Computed values

LAK on r2SCAN geometries predicts that an In atom (neighbours O at 2.05, 2.07, 2.10, 2.28 and 2.48 Å; nearest metal Zn at 3.26 Å; 3.89 Å from the defect) at an O vacancy (charge +1; the missing O was bonded to 1 Ga and 3 Zn; nearest metals Zn at 1.8 Å, Zn at 1.9 Å, Zn at 2.6 Å, Ga at 3.0 Å and In at 3.4 Å) in am-InGaZnO4 (remark: not checked against measurements; a learned potential made the glass; the isotropic part lacks core polarization; this form is never the stable one in HSE06) has an A_iso(¹¹⁵In) of 27.4 MHz, a principal hyperfine parameter Aii of ¹¹⁵In (smallest in magnitude) of 25.8 MHz, an intermediate-magnitude principal value of the ¹¹⁵In hyperfine tensor of 27.2 MHz and a principal value of A(¹¹⁵In) with the largest magnitude of 29.2 MHz.